CS2 (P42/mnm) by LDA (remark: doubtful) -> hole mass (harmonic mean over directions) 0.971 m_e
Cu2GaAlS4 (I-4), +3% uniaxial strain along [110] by vdW-DF3-opt2 -> hole mass (harmonic mean over directions) 0.583 m_e
Sr3In2O6 (I4/mmm), +0.75% biaxial strain in the (001) plane by r²SCAN -> hole mass (harmonic mean over directions) 0.878 m_e, energy relative to the unstrained cell 1.194 meV/atom, mean in-plane stress, positive in tension 1.812 GPa
wurtzite CdSe, -2.4% uniaxial strain along [1-100] by mBJ -> hole mass (harmonic mean over directions) 0.480 m_e; vs experiment: unstrained CdSe (P63mc): hole mass = 0.6 m_e (density-of-states)